Mn4Be3Si3O12S (P-43n, no. 218) / DFT (PBEsol) (remark: not the ground state) / formation energy: -2.25 eV/atom
(100) Ga3Re surface (P4_2/mnm, no. 136), 16.2 Å film / SevenNet-l3i5 (machine-learned potential) / surface energy: 1.34 J/m2
Fe8Mn (I4/mmm, no. 139) / MACE-MPA-0 (machine-learned potential) / formation energy: 0.04 eV/atom
(101) Ga4CuY5 surface (P4/mmm, no. 123), 13.7 Å film / hybrid DFT (HSE06) / work function: 3.53 eV
BaMg2S3 (Immm), (010) surface, 5.2 Å film / WC / computed band gap: 2.88 eV
LiNbO3-type zinc metatitanate, Ir atom occupying a Ti lattice site (IrTi), 1 in 8 / hybrid DFT (HSE06) (remark: doubtful) / computed widest gap near the Fermi level: 1.623 eV [expt.: undoped ZnTiO3 (R-3): band gap 3.06 eV]
PtNb2Se6 (C2/m), sheet, 1 layer / r2SCAN+D3(BJ) (remark: doubtful) / work function: 5.24 eV
NiCu4Al5 (P4/mmm) / DFT (LDA) (remark: doubtful: it includes the strain energy of another functional's geometry) / formation energy: -0.30 eV/atom
(110) CoFe4Zr5 surface (P4/mmm, no. 123), 4.4 Å film / DFT (PBEsol) / computed band gap: 0.00 eV
Rb2SnAs2 (Ibam), Ga substituting for Sn, 25% Ga / r2SCAN+D3(BJ) (remark: doubtful: the cells may be in different spin or electronic states, so their differences needn't come from the stated change) / computed widest gap near the Fermi level: 1.281 eV / computed gap between filled and empty levels: 0.000 eV
SrPdSi3 (I4mm), As substituting for Si (5-fold site), 1 in 27 / DFT (r2SCAN) / lattice constant a: 4.313 Å / mean distance from the doped site to its 5 nearest neighbours: 2.654 Å / change in volume per atom: 0.487 %
Ag6Nb2Ta (R-3m, no. 166) / hybrid DFT (HSE06) / formation energy: 0.32 eV/atom
Pb4F7I (Cmcm, no. 63), neutral I-on-Pb antisite (IPb) (8-fold site), 24-atom cell, from the pure elements / DFT (r2SCAN) (remark: doubtful: the cell's symmetry or starting geometry may have kept it from a lower structure) / formation energy: 6.27 eV
(100) Co7V3 surface (C2/m, no. 12), 18.6 Å film / MACE-MPA-0 (machine-learned potential) / surface energy: 2.66 J/m2
D1a Ni4Mo / DFT (PBEsol) / bulk modulus: 253 GPa
silver sulfide (Cmcm, no. 63), Pb atom occupying an Ag lattice site (PbAg) (6-fold site), 1 in 16 / DFT (PBEsol) / computed widest gap near the Fermi level: 0.346 eV / computed gap between filled and empty levels: 0.000 eV [expt.: undoped Ag2S (P21/c): band gap 1.14 eV]
Bi4Sb2Se3Te6 (P3m1, no. 156), neutral Se-on-Te antisite (SeTe) (site 3 of 6), 60-atom cell, from the pure elements / vdW-DF-cx (remark: doubtful: it includes the strain energy of another functional's geometry) / formation energy: -0.12 eV
Zn3Cd3Se5Te (Cm, no. 8), neutral Te-on-Se antisite (TeSe) (site 2 of 5), 36-atom cell / DFT (r2SCAN) / mean outward shift of the defect site's first shell of neighbours: 0.135 Å / largest shift of a host atom: 0.136 Å
VMg6CaO8 (P4/mmm, no. 123), neutral O vacancy (Vac_O) (next to 5 Mg and 1 V), 32-atom cell, from the pure elements / SCAN+rVV10 (remark: doubtful: it includes the strain energy of another functional's geometry) / formation energy: 7.03 eV
Pd2AuSn4 (R-3m), (10-11) surface, 11.2 Å film / DFT (PBEsol) / surface energy: 0.75 J/m2
TlBi2Cl7 (P-1), In substituting for Tl, 1 in 4 / HISS+SOC / computed widest gap near the Fermi level: 3.430 eV / computed gap between filled and empty levels: 3.430 eV
Cr3WHf2 (R-3m, no. 166) / hybrid DFT (HSE06) / density of states within about 0.4 eV of the Fermi level: 0.437 states/eV per atom
La4Ge3 (I-43d, no. 220) / BLYP (remark: doubtful) / density of states within about 0.4 eV of the Fermi level: 0.528 states/eV per atom
ZnMgSr2 (Fm-3m, no. 225) / DFT (r2SCAN) / formation energy: -0.06 eV/atom